Computed values

theta-Al2O3, H-Hf pair (H_i–Hf_Al), charge 0, Cs symmetry, atom: the defect's H, with 2 Al, 1 Hf and 4 O as neighbours by DFT (r2SCAN) => largest principal self-force constant with all other atoms frozen 10.4 eV/Å², self-force constant along the middle principal axis with the rest of the lattice frozen 7.74 eV/Å², on-site IFC (softest axis, other atoms fixed) 6.60 eV/Å², ΔZPE (H − D, harmonic approximation) 80 meV
MeCp-precovered Ir(111) (1.9 ligands/nm²) with adsorbed H2O, 1.61 nm² cell by RPBE//rev-vdW-DF2 (remark: the same calculation in rev-vdW-DF2 missed its lab check on clean surfaces) => ΔE_ads (negative for stable adsorption) -0.12 eV
H-terminated InN(0001)-(2×2) with N adatoms, reaction H* → H(g) (desorption of a radical) at a surface N adatom, 1.30 nm² cell by rev-vdW-DF2//r2SCAN+rVV10 (remark: not checked against measurements) => energy cost of desorption 4.83 eV
amorphous In-Ga-O with In:Ga = 1:1, O atom (bonded to 1 In and 3 Ga; 2.91 Å from the defect) at interstitial H (charge -1; as a hydroxyl; nearest metals Ga at 2.3 Å, In at 2.6 Å, In at 2.7 Å, Ga at 2.7 Å and Ga at 2.7 Å) by DFT (r2SCAN) (remark: such values missed their lab check; a learned potential made the glass; metals trap two of the electrons, and in HSE06 such forms are almost never as stable as charge +1; includes a lasting rearrangement of the glass) => NQCC C_Q for ¹⁷O 2.55 MHz, η (EFG) 0.86
MoOCl4* → MoOCl3* + Cl* on Mo(321) already carrying 5.4 × 10¹⁴ Al adatoms/cm², 1.11 nm² cell by harmonic transition-state theory on rev-vdW-DF2 (remark: this method missed its lab check on clean surfaces' barriers; may be too fast, as any rise to the separated fragments isn't counted) => log10 of the reaction probability per incident gas molecule at 300 °C 0.0
intermediate of the gas-phase abstraction MoO2Br2 + GeH3 → MoO2Br + GeH3Br, doublet, with both the old and the new bonds, off the path by ωB97X-D3(BJ) => distance between the Mo and Br atoms whose bond is broken in the reaction 2.58 Å, Mayer bond order (MBO) of the Mo–Br bond cleaved during the reaction 0.55, Ge-Br bond distance (bond that forms during the reaction) 2.38 Å, germanium-bromine bond order from Mayer analysis for the bond that the reaction forms 0.77
Si2N2O in Cmc21, interstitial Ag, in the lowest form on its migration path by DFT-PBEsol (remark: not checked against measurements) => relaxation volume for q = +1, E_F at the VBM -0.9 Å3, ΔV_rel (q = +1, E_F = E_C) 9.5 Å3
HfZrO4 in Pc, Al on Hf's site next to interstitial H, polar orthorhombic phase, Hf and Zr in alternate (001) planes, charge -1, spin 1/2, about C1 symmetry, nucleus: Zr with 7 O at 2.04 to 2.31 Å, 3.55 Å from the atom with the most spin by hybrid DFT (HSE06) (remark: this charge is never the stable one) => net spin within the atom's Voronoi cell 0.006 electrons, net s-electron spin within the atom's projector augmented-wave sphere 0.002 electrons, d-orbital spin population in the atom's PAW sphere 0.004 electrons
gaseous SbBr2, name: antimony dibromide by binary-encounter-Bethe (BEB) theory on G0W0 levels//ωB97X-D3(BJ) (remark: not checked against measurements) => k_ion (Maxwellian electrons, k_BT = 2 eV) 6.9e-16 m³/s, k_ion (Maxwellian electrons, k_BT = 3 eV) 4.9e-15 m³/s, k_ion (Maxwellian electrons, k_BT = 5 eV) 2.7e-14 m³/s, k_ion (Maxwellian electrons, k_BT = 10 eV) 1.2e-13 m³/s
Os in P63/mmc, Bi on Os's site by DFT (r2SCAN) (remark: not checked against measurements) => heat of solution of Bi from bulk bismuth 4.39 eV
baddeleyite (ZrO2), Hf-F pair (HfZr–FO), charge 0, spin 1/2, on the O site with 3 Zr at a mean 2.09 Å, about C1 symmetry, nucleus: Zr with 6 O at 2.12 to 2.26 Å and 1 F at 2.23 Å, with the most spin by r2SCAN on HSE06 geometries (remark: not checked against measurements) => C_Q(⁹¹Zr) -35.5 MHz
4H-SiC in #186, Sc incorporated on the C sublattice (ScC), 4H polytype, hexagonal (h) C site, charge +3, 2 unpaired electrons, Sc relaxed off the site, like an interstitial beside a vacancy, no free-carrier scattering, 1e20 defects/cm³ by HSE06 (partly with r2SCAN force constants) + T-matrix and Boltzmann transport (remark: the same calculation in r2SCAN missed its lab check on dopants that give free carriers; the defect's scattering is probably a little low; leaves out scattering by the defect's spin or reorientation; from a small supercell, whose images affect the defect strongly) => lattice thermal conductivity perpendicular to the c axis at 300 K 153 W/mK, lattice contribution to the thermal conductivity in the c direction at 300 K 139 W/mK